First-principles data

Task: estimate the rev-vdW-DF2 result for CH3N(C)CH2(ads) on Co(0001).
Answer: minimum adsorbate–surface C–Co distance 1.84 angstrom, minimum adsorbate–surface N–Co distance 2.11 angstrom, largest C-N bond length inside the adsorbate 1.48 angstrom and C–H bond length in the adsorbate 1.10 angstrom